bixbyite indium oxide in Ia-3, #206, C dopant on an O site (C(O)), charge +3, spin 1/2, about C1 symmetry, nucleus: In with 6 O at 2.13 to 2.20 Å, 6.4 Å from the atom with the most spin by hybrid DFT (HSE06) (remark: this charge is never the stable one; the isotropic part lacks core polarization) => isotropic ¹¹⁵In hyperfine coupling a 66.6 MHz, axial ¹¹⁵In hyperfine coupling b (A∥ = a + 2b) 2.00 MHz